Zn2SbTi3O8 (R-3m) / optPBE-vdW / cell volume per atom: 12 Å^3/atom